Calculated properties

| Compound | System | Method | Remark | Result |
|---|---|---|---|---|
| a-SiO2 slab with 4.1 surface OH per nm² | reaction Ru(tmm)(CO)3 → Ru(tmm)(CO)2* + CO (Ru(tmm)(CO)3 = tricarbonyl(trimethylenemethane)ruthenium) at a full inhibitor layer of butyl(dimethylamino)dimethylsilane (bound by SiMe2(nBu)(NMe2) + H* → SiC6H15* + C2H7N; 2.1 per nm²), less one molecule per cell,, 1.45 nm² supercell, gas pressure 10 Pa | transition-state theory on HSE06-D3(BJ)//r2SCAN+rVV10 | not checked against measurements; one patch of a glass that a learned potential made; the slab has a lower form; with estimated vibrations | log10 of the net rate per site in s⁻¹, ignoring competing reactions (150 °C) -16.0; log10 of the net rate per site in s⁻¹, ignoring competing reactions (250 °C) -13.2; log10 of the net rate per site in s⁻¹, ignoring competing reactions (350 °C) -11.4 |
| Ru(0001) surface covered by a quarter monolayer of oxygen on hcp sites in a (2×2) pattern | reaction aniline → C6H7N* (in which its C bonds to the surface's O), 1.01 nm² supercell, gas pressure 10 Pa | transition-state theory on rev-vdW-DF2//r2SCAN+rVV10 | this method missed its lab check on sticking probabilities; the product can fall back, so it assumes a further step that takes 1 s; with estimated vibrations | log10 of the net rate per site in s⁻¹, ignoring competing reactions (150 °C) 0.3; log10 of the net rate per site in s⁻¹, ignoring competing reactions (250 °C) 0.3; log10 of the net rate per site in s⁻¹, ignoring competing reactions (350 °C) -1.7; log10 of the net rate per site in s⁻¹, ignoring competing reactions (450 °C) -3.4 |
| a-HfO2 slab with 6.7 surface OH per nm² | reaction O-H* + WF6 → O-WF5* + HF, 1.19 nm² supercell, gas pressure 10 Pa | transition-state theory on HSE06-D3(BJ)//r2SCAN+rVV10 | r2SCAN+rVV10 missed its lab check on sticking probabilities; a higher saddle may lie on the way; a lower path may exist; includes a rearrangement of the surface; one patch of a glass that a learned potential made | log10 of the net rate per site in s⁻¹, ignoring competing reactions (150 °C) 1.3; log10 of the net rate per site in s⁻¹, ignoring competing reactions (250 °C) 3.4; log10 of the net rate per site in s⁻¹, ignoring competing reactions (350 °C) 4.0; log10 of the net rate per site in s⁻¹, ignoring competing reactions (450 °C) 4.1 |
| amorphous Si3N4 with 4.3 NH2 and 4.3 NH per nm² | reaction OctSH → C8H17S* + H* (by S-H scission, opening one of the surface's Si-N bonds; OctSH = 1-octanethiol), 2.33 nm² cell, gas at 10 Pa | transition-state theory on r2SCAN+rVV10 | this method missed its lab check on sticking probabilities; its edge-sharing tetrahedra may be unusually reactive; one patch of a glass that a learned potential made; the product can fall back, so it assumes a further step that takes 1 s; the slab has a lower form; with estimated vibrations | log10 of the net rate per site in s⁻¹, ignoring competing reactions (150 °C) -9.6; log10 of the net rate per site in s⁻¹, ignoring competing reactions (250 °C) -10.9; log10 of the net rate per site in s⁻¹, ignoring competing reactions (350 °C) -11.8; log10 of the net rate per site in s⁻¹, ignoring competing reactions (450 °C) -12.5 |
| clean W(110) | reaction [C2H6N]* + HfCl4 → Cl* + [C2H6N]HfCl3 at a full inhibitor layer of bis(dimethylamino)dimethylsilane (bound by SiMe2(NMe2)2 → SiC4H12N* + C2H6N*; 1.3 per nm²), 1.48 nm² supercell, gas pressure 10 Pa | transition-state theory on r2SCAN+rVV10 | not checked against measurements; with estimated vibrations | log10 of the net rate per site in s⁻¹, ignoring competing reactions (150 °C) -3.4; log10 of the net rate per site in s⁻¹, ignoring competing reactions (250 °C) -3.0; log10 of the net rate per site in s⁻¹, ignoring competing reactions (350 °C) -2.6 |
| clean TiN(100) | reaction Ru(dmbd)(CO)3 → Ru(CO)3* + dmbd* (Ru(dmbd)(CO)3 = tricarbonyl(2,3-dimethylbutadiene)ruthenium) at a full inhibitor layer of butylphosphonic acid (bound by BuPO3H2 → PC4H10O3* + ½ H2; 5.6 per nm²), 1.78 nm² supercell, gas pressure 10 Pa | transition-state theory on optB88-vdW//r2SCAN+rVV10 | not checked against measurements; a structure isn't fully relaxed; a surface atom is drawn up, over an unknown barrier; from a constrained structure, not a true saddle; its electronic state is in doubt; the final products' energy is unknown; the inhibitors move aside, over an unknown barrier; with estimated vibrations | log10 of the net rate per site in s⁻¹, ignoring competing reactions (150 °C) -111.1; log10 of the net rate per site in s⁻¹, ignoring competing reactions (250 °C) -90.5; log10 of the net rate per site in s⁻¹, ignoring competing reactions (350 °C) -76.5 |
| a-Al2O3 slab with 7.2 surface OH per nm² | reaction O-H* + Mo(PhEt)2 → O-Mo(PhEt)(PhEt·H)* (Mo(PhEt)2 = bis(ethylbenzene)molybdenum) at a full inhibitor layer of acetic acid (bound by AcOH + OH* → C2H3O2* + H2O; 5.4 per nm²), 1.11 nm² supercell, gas pressure 10 Pa | transition-state theory on optB88-vdW//r2SCAN+rVV10 | not checked against measurements; a spectator ligand has slipped on or left its metal; an unconfirmed saddle; one patch of a glass that a learned potential made; the product can fall back, so it assumes a further step that takes 1 s; the reference layer relaxed to a lower form; the slab has a lower form; with estimated vibrations | log10 of the net rate per site in s⁻¹, ignoring competing reactions (150 °C) -45.1; log10 of the net rate per site in s⁻¹, ignoring competing reactions (250 °C) -37.3; log10 of the net rate per site in s⁻¹, ignoring competing reactions (350 °C) -33.6 |
| clean Mo(110) | reaction [C5H4N]* + Ru(tmm)(CO)3 → [C5H4N]Ru(tmm)(CO)2* + CO (Ru(tmm)(CO)3 = tricarbonyl(trimethylenemethane)ruthenium) at a full inhibitor layer of pyridine (bound by pyridine → C5H4N* + ½ H2; 4.6 per nm²), 1.54 nm² supercell, gas pressure 10 Pa | transition-state theory on rev-vdW-DF2//r2SCAN+rVV10 | not checked against measurements; from a constrained structure, not a true saddle; the final products' energy is unknown; with estimated vibrations | log10 of the net rate per site in s⁻¹, ignoring competing reactions (150 °C) -52.0; log10 of the net rate per site in s⁻¹, ignoring competing reactions (250 °C) -42.6; log10 of the net rate per site in s⁻¹, ignoring competing reactions (350 °C) -36.2 |
| Cu2O(100) with 5.6 bridging OH per nm² (a model of copper's native oxide) | reaction O-H* + Mo(NtBu)2(NMe2)2 → O-Mo(NtBu)2(NMe2)* + HNMe2 (Mo(NtBu)2(NMe2)2 = bis(tert-butylimido)bis(dimethylamido)molybdenum), 1.43 nm² cell, gas at 10 Pa | transition-state theory on rev-vdW-DF2//r2SCAN+rVV10 | this method missed its lab check on sticking probabilities | log10 of the net rate per site in s⁻¹, ignoring competing reactions (150 °C) 1.3; log10 of the net rate per site in s⁻¹, ignoring competing reactions (250 °C) -0.1; log10 of the net rate per site in s⁻¹, ignoring competing reactions (350 °C) -1.1; log10 of the net rate per site in s⁻¹, ignoring competing reactions (450 °C) -1.8 |
| clean Cu(111) | reaction C2H5S* → C2H4 + SH* at a full inhibitor layer of ethanethiol (bound by EtSH → C2H5S* + ½ H2; 6.1 per nm²), supercell area of 1.48 nm² | transition-state theory on r2SCAN+rVV10 | this method missed its lab check on layers' densities and losses; with estimated vibrations | log10 of the net rate per site in s⁻¹, ignoring competing reactions (150 °C) -6.3; log10 of the net rate per site in s⁻¹, ignoring competing reactions (250 °C) -2.5; log10 of the net rate per site in s⁻¹, ignoring competing reactions (350 °C) 0.0; log10 of the net rate per site in s⁻¹, ignoring competing reactions (450 °C) 1.8 |